* free-standing (100) slab of tetragonal (P42/nmc) Hf$_{0.5}$Zr$_{0.5}$O$_2$ with 10 cation layers, Miller indices referred to a 3.6 × 3.6 × 5.2 Å cell, alternating Hf and Zr planes, clean surface: r2SCAN+rVV10 (remark: not checked against measurements; it may have no barrier to the lower form; only metastable) ECN of cation layer 1 from each surface, averaged over the two sides 5.5, ECN of cation layer 2 from each surface, averaged over the two sides 6.4, ECN of cation layer 3 from each surface, averaged over the two sides 7.1, ECN of cation layer 4 from each surface, averaged over the two sides 6.7, ECN of cation layer 5 from each surface, averaged over the two sides 6.9